First-principles data

hydrogenated amorphous silicon, with 10% H (modelled as H12Si108), one Xe atom, at one cell's lowest site, centred 2.47 Å from the nearest atom of the undisturbed glass, closest contact Xe to H 2.77 Å, at rest
functional: r²SCAN+rVV10
remark: a learned potential made the glass
net Bader charge of the xenon atom: 0.02 e
maximum displacement d_max of any glass atom: 0.34 angstrom
E_strain (glass): 0.15 eV